InGaZnO4 with an amorphous structure, O atom (neighbours Ga at 1.88 Å (which has 4 O), Ga at 1.97 Å (5 O), Zn at 2.05 Å (4 O), Zn at 2.07 Å (4 O)), undefected host, quenched structure no. 4, broadening width 1 eV, energies corrected to reproduce the experimental peak in ZnO
functional: r2SCAN with a full core hole
remark: not checked against measurements; a learned potential made the glass
cross section at the 1st of 2 maxima in the O K-edge NEXAFS spectrum: 1.47 Mb
O K-edge XAS peak cross-section (peak 2 of 2): 0.59 Mb

amorphous In-Ga-Zn oxide (In:Ga:Zn = 5:1:3), O atom (neighbours Ga at 1.85 Å (which has 4 O), Ga at 1.86 Å (4 O), In at 2.20 Å (6 O)), defect-free, quenched sample 2, 1 eV broadening, energy scale calibrated to ZnO's measured peak
functional: r2SCAN with half a core hole
remark: not checked against measurements; a learned potential made the glass
cross section at the 1st of 2 maxima in the O K-edge NEXAFS spectrum: 1.25 Mb
O K-edge XAS peak cross-section (peak 2 of 2): 0.41 Mb